First-principles data

lautite (CuAsS), Va_S (q = 0), 24-atom simulation cell, with respect to the elemental phases
functional: DFT-PBEsol
formation energy: 2.04 eV